Calculated properties

According to r²SCAN, an O atom (bonded to 2 Ga and 1 Zn; 2.72 Å from the defect) at interstitial H (charge +1; as a hydroxyl; nearest metals Zn at 2.5 Å, Ga at 2.7 Å, In at 2.8 Å, Zn at 2.9 Å and Zn at 3.0 Å) in low-density amorphous InGaZnO₄ (5.53 g/cm³) (remark: such values missed their lab check; a learned potential made the glass) has an electric quadrupole coupling constant C_Q of the O-17 nucleus of 5.55 MHz and a quadrupolar asymmetry parameter ηQ of 0.25.